{"compound": "Ta4NbFe", "space_group": "C2/m", "method": "PET-OMat-S (machine-learned potential)", "average volume per atom [Å^3/atom]": 17.0}
{"compound": "(010) LuSeO3F surface", "space_group": "P2_1/m", "system": "thickness t = 3.4 Å", "method": "HSE06", "surface energy per unit area [J/m²]": 0.56}
{"compound": "Sr2IrAuIn4", "space_group": "Amm2", "method": "LDA", "DOS within ~0.2 eV of E_F [states/eV per atom]": 0.508}
{"compound": "Fe6Al2B", "space_group": "P-62m", "system": "neutral antisite B on the Al sublattice (BAl), vs. pure elements, 27 atoms/cell", "method": "PBEsol", "formation energy [eV]": 0.52}
{"compound": "pentavanadium octasulfide (V5S8)", "space_group": "C2/m", "system": "Lu dopant on a vanadium site (Lu_V) (site 3 of 3), substitution level 1/10", "method": "MACE-MPA-0 (machine-learned potential)", "substitution energy E_sub [eV]": -1.60}
{"compound": "Hf3Zr2TiGe3", "space_group": "Amm2", "method": "r2SCAN", "heat of formation [eV atom⁻¹]": -0.70}
{"compound": "Hf6HgBi2", "space_group": "P-62m", "method": "r2SCAN", "DOS within ~0.4 eV of E_F [states/eV per atom]": 0.508}
{"compound": "Ca2ZnGa4Al3", "space_group": "P-4m2", "system": "neutral vacancy on the Ga sublattice (VGa) (site 3 of 3), supercell size: 30 atoms", "method": "HSE06", "DOS within ~0.4 eV of E_F [states/eV per atom]": 0.228}
{"compound": "YPS", "space_group": "Pnma", "method": "HISS", "calculated largest gap near E_F [eV]": 1.148, "calculated E_LUMO − E_HOMO [eV]": 1.148}
{"compound": "Zn3Se2Te", "space_group": "Cc", "system": "(010) surface, 18.4 Å film", "method": "HSE12", "remark": "doubtful: it includes the strain energy of another functional's geometry", "surface energy per unit area [J/m²]": 0.31}
{"compound": "Nb2Te3", "space_group": "C2/m", "system": "(100) surface, 6.2 Å film", "method": "PBEsol", "DOS within ~0.2 eV of E_F [states/eV per atom]": 0.547}
{"compound": "diiron silicide (Fe2Si)", "space_group": "P-3m1", "system": "Os dopant on a Fe site (OsFe) (next to 8 Fe), substitution level 1/24", "method": "PBEsol", "DOS within ~0.4 eV of E_F [states/eV per atom]": 0.709, "spin polarization ratio near the Fermi energy [%]": 23.47, "total spin magnetic moment of the cell [Bohr magnetons]": 23.43, "max. atomic spin moment m_s [Bohr magnetons]": 2.587}
{"compound": "ruthenium diboride (RuB2)", "space_group": "Pmmn", "system": "C dopant on a B site (CB), substitution level 1/16", "method": "PBEsol", "substitution energy E_sub [eV]": 1.98}
{"compound": "TiGa2Al3", "space_group": "P-4m2", "method": "PBEsol", "DOS within ~0.4 eV of E_F [states/eV per atom]": 0.458}
{"compound": "SrLaZn2Si2", "system": "(11-20) film, about 8 Å thick (on the ordered crystal's own axes), with Ce for the outermost La", "method": "r2SCAN", "spin polarization ratio near the Fermi energy [%]": 29.75, "max. atomic spin moment m_s [Bohr magnetons]": 1.127}
{"compound": "Sc4BiAs2", "space_group": "P2_1/m", "system": "neutral vacancy on the Bi sublattice (VBi), vs. pure elements, 28 atoms/cell", "method": "r2SCAN", "formation energy [eV]": 3.32}